Si3H8 on Si-terminated tetragonal MoSi2(112) with 8.1 preadsorbed Cl atoms per nm², 1.24 nm² cell
functional: RPBE//rev-vdW-DF2
remark: the same calculation in rev-vdW-DF2 missed its lab check on clean surfaces; the surface itself rearranges; the layer has a lower arrangement that the search missed; may include a further rebuilding of the surface
Ead (negative = bound): 0.48 eV
E_ads − E_ads(clean surface), positive if weaker: 0.21 eV

Al(Me-amd)Cl2 adsorbate on Al-terminated NiAl(100), Me-amd: N,N'-dimethylacetamidinate
functional: optB88-vdW//rev-vdW-DF2
remark: the same calculation in rev-vdW-DF2 missed its lab check
Ead (negative = bound): -3.62 eV
formation energy relative to Al(s), CH4(g), NH3(g), HCl(g) and H2(g): -3.03 eV

CH4 adsorbed on CH3-precovered Rh(211) with 7.5 CH3 per nm², 1.07 nm² cell
functional: r2SCAN+rVV10//rev-vdW-DF2
remark: the same calculation in rev-vdW-DF2 missed its lab check on clean surfaces; the slab's lower magnetic state isn't used
Ead (negative = bound): -0.13 eV
E_ads − E_ads(clean surface), positive if weaker: 0.23 eV

Al(dmap)Cl2 adsorbed on Al/Cu-terminated θ-CuAl2(101), dmap: 1-dimethylamino-2-propoxide
functional: rev-vdW-DF2
remark: this method missed its lab check
Ead (negative = bound): -1.68 eV
ΔEf relative to Al(s), CH4(g), H2O(g), NH3(g), HCl(g) and H2(g): -1.19 eV